First-principles data

According to r²SCAN with semicore states, a Zn atom (bonded to 4 O at 1.94 to 2.04 Å) in amorphous Ga-Zn-O with Ga:Zn = 1:2 (sample 1, generated by quenching, no defect introduced) (remark: such values missed their lab check; a learned potential made the glass) has a quadrupole coupling C_Q of ⁶⁷Zn of 14.1 MHz.
According to HSE06 on r²SCAN geometries, a Zn atom (with a share of the trapped electrons; neighbours O at 2.03, 2.04, 2.09 and 2.26 Å; nearest metal In at 2.64 Å; 1.91 Å from the defect) at an O vacancy (charge 0; the missing O was bonded to 1 In, 1 Ga and 2 Zn; nearest metals In at 1.7 Å, Zn at 1.9 Å, Zn at 2.1 Å, Ga at 2.6 Å and In at 3.3 Å) in amorphous-phase InGaZnO4 (remark: such values missed their lab check; a learned potential made the glass) has a quadrupole coupling C_Q of ⁶⁷Zn of -13.0 MHz and a field-gradient asymmetry η of 0.64.
According to LAK on r²SCAN geometries, a Zn atom (bonded to 4 O; to 3 O without the defect; 3.69 Å from the defect) at interstitial H (charge -1; as H on metal; nearest metals Zn at 1.7 Å, Zn at 1.8 Å, Ga at 2.2 Å, Zn at 2.9 Å and Zn at 3.1 Å) in a-InGaZnO (In:Ga:Zn = 1:1:2) (remark: such values missed their lab check; a learned potential made the glass; usually not the lowest form at this charge; includes a lasting rearrangement of the glass) has a quadrupole coupling C_Q of ⁶⁷Zn of -22.5 MHz.
According to r2SCAN, a Zn atom (bonded to 4 O at 1.91 to 1.97 Å) in a-InGaZnO (In:Ga:Zn = 5:1:6) (sample 2, generated by quenching, no defect introduced) (remark: such values missed their lab check; a learned potential made the glass) has a quadrupole coupling C_Q of ⁶⁷Zn of -16.5 MHz and a field-gradient asymmetry η of 0.82.
At the r2SCAN level, a Zn atom (bonded to 4 O; to 5 O without the defect; 2.05 Å from the defect) at an O vacancy (charge +2; the missing O was bonded to 4 Zn; nearest metals Zn at 2.1 Å, Zn at 2.5 Å, Zn at 2.6 Å, Zn at 2.7 Å and Zn at 3.7 Å) in amorphous In-Zn-O with In:Zn = 1:5 (remark: such values missed their lab check; a learned potential made the glass; includes a lasting rearrangement of the glass) shows a quadrupole coupling C_Q of ⁶⁷Zn of 15.3 MHz and a field-gradient asymmetry η of 0.81.
According to r2SCAN, a Zn atom (neighbours O at 1.91, 1.92 and 2.02 Å; H at 1.74 Å; nearest metal In at 3.12 Å; 1.74 Å from the defect) at an O vacancy holding one H (charge -1; as H on metal; the missing O was bonded to 3 In and 1 Zn; nearest metals Zn at 1.8 Å, In at 1.8 Å, In at 2.2 Å, Zn at 2.9 Å and In at 3.2 Å) in amorphous In-Zn-O with In:Zn = 2:1 (remark: such values missed their lab check; a learned potential made the glass; it may ionize in a larger cell; metals trap two of the electrons, and in HSE06 such forms are almost never as stable as charge +1) has a quadrupole coupling C_Q of ⁶⁷Zn of -19.9 MHz and a field-gradient asymmetry η of 0.70.
At the r2SCAN level, a Zn atom (bonded to 5 O at 1.94 to 2.14 Å) in a-InGaZnO (In:Ga:Zn = 1:3:6) (sample 1, generated by quenching, no defect introduced) (remark: such values missed their lab check; a learned potential made the glass) shows a quadrupole coupling C_Q of ⁶⁷Zn of 7.6 MHz and a field-gradient asymmetry η of 0.89.
At the r2SCAN level, a Zn atom (bonded to 4 O; 3.56 Å from the defect) at interstitial H (charge +1; as a hydroxyl; nearest metals Ga at 2.3 Å, Zn at 2.4 Å, Ga at 2.5 Å, Ga at 2.9 Å and In at 3.3 Å) in a-InGaZnO (In:Ga:Zn = 2:1:2) (remark: such values missed their lab check; a learned potential made the glass; includes a lasting rearrangement of the glass) shows a quadrupole coupling C_Q of ⁶⁷Zn of 25.3 MHz and a field-gradient asymmetry η of 0.43.
According to HSE06 on r²SCAN geometries, a Zn atom (bonded to 5 O at 1.92 to 2.24 Å) in a-InGaZnO (In:Ga:Zn = 1:3:2) (sample 3, generated by quenching, no defect introduced) (remark: such values missed their lab check; a learned potential made the glass) has a quadrupole coupling C_Q of ⁶⁷Zn of 9.6 MHz.
At the LAK on r²SCAN geometries level, a Zn atom (bonded to 4 O; to 5 O without the defect; 3.49 Å from the defect) at interstitial H (charge -1; as H on metal; nearest metals Zn at 1.6 Å, In at 2.1 Å, Ga at 2.7 Å, Zn at 2.8 Å and In at 3.2 Å) in amorphous In-Ga-Zn oxide (In:Ga:Zn = 2:1:1) (remark: such values missed their lab check; a learned potential made the glass; usually not the lowest form at this charge) shows a quadrupole coupling C_Q of ⁶⁷Zn of -19.4 MHz.
According to LAK on r²SCAN geometries, a Zn atom (bonded to 5 O; 3.71 Å from the defect) at an O vacancy holding one H (charge +1; as H on metal; the missing O was bonded to 2 Ga and 1 Zn; nearest metals Ga at 1.8 Å, Zn at 2.2 Å, Ga at 2.8 Å, Ga at 3.1 Å and Ga at 3.3 Å) in amorphous Ga-Zn-O with Ga:Zn = 2:1 (remark: such values missed their lab check; a learned potential made the glass) has a quadrupole coupling C_Q of ⁶⁷Zn of 22.6 MHz.
According to HSE06 on r²SCAN geometries, a Zn atom (bonded to 4 O; 3.68 Å from the defect) at interstitial H (charge -1; as H on metal; nearest metals Zn at 1.7 Å, Zn at 1.7 Å, In at 2.8 Å, Ga at 3.0 Å and Zn at 3.4 Å) in amorphous In-Ga-Zn oxide (In:Ga:Zn = 1:1:4) (remark: such values missed their lab check; a learned potential made the glass; usually not the lowest form at this charge) has a quadrupole coupling C_Q of ⁶⁷Zn of -17.0 MHz.